Simulation summary

When Mg3Sn2ZnO6 (space group Pm) is calculated with rVV10, the compression modulus is 99 GPa.
When Y2ScCu (space group P4mm) is calculated with PBEsol, the compression modulus is 56 GPa.
We ran PET-OMAD-S (machine-learned potential) on Al3P2As (space group No. 44) and found that its compression modulus is 78 GPa.
We ran PET-MAD-S 1.6 (machine-learned potential) on ordered Hg0.375Cd0.625S (space group No. 160) and found that its compression modulus is 58 GPa.